* hexagonal Ta₄AuC₂As (space group P-6m2): r2SCAN enthalpy of formation -0.59 eV per atom
* rhombohedral Ca₄Au₂Ge (space group R-3m): PET-OMat-S (machine-learned potential) enthalpy of formation -0.68 eV per atom